HSE06 predicts that Ga on Al's site near the interface of amorphous Al2O3 on amorphous InGa3Zn2O8 (2.0 Å into the amorphous Al2O3 from interface 2, at a site bonded to 4 O) (remark: one site in one model; the glass itself may hold the carrier; this method missed its lab check; includes rebonding) has a vertical trap level ET − EV(a-InGa₃Zn₂O₈) for charge +1 → 0 of 2.74 eV, a Franck-Condon relaxation energy in charge state 0 after the vertical transition from +1 of 1.79 eV and a 1D configuration coordinate offset ΔQ, charge states +1/0 of 6.4 amu^½ Å.